We ran r2SCAN+U on triclinic NiV$_{2}$O$_{6}$ and found that its volumetric strain ΔV/V$_{0}$ due to filling with Li is 2.1 %, its mean lithium intercalation potential is 2.85 V, its decomposition energy after filling with lithium (negative if stable) is 48 meV per atom, its moles of Li atoms taken up per mole of host formula units is 0.67 and its average binding energy per Li atom in the voids is 2.85 eV.